- krypton (Kr) (space group P6₃/mmc): rVV10 volume 42.3 Å³/atom